{"compound": "InGaZnO4 (R3m) doped with niobium to 4.9×10²⁰ atoms/cm³ (4% of the gallium sites)", "system": "crystal with separate Ga and Zn layers, neutral dopants in a periodic supercell, undoped r2SCAN lattice parameters, C_s site symmetry, without SOC", "method": "TASK on r2SCAN geometries", "remark": "not checked against measurements", "average energy of the lowest Nb d-like level in the conduction band referenced to the VBM [eV]": 3.76, "lower edge of the lowest Nb d band in the conduction band relative to the VBM [eV]": 3.74, "top of the lowest Nb d-state band in the conduction band, VBM-referenced [eV]": 3.77, "lowest CB Nb d level occupation [%]": 7, "localisation on the Nb atom of the lowest Nb d band in the conduction band [%]": 71}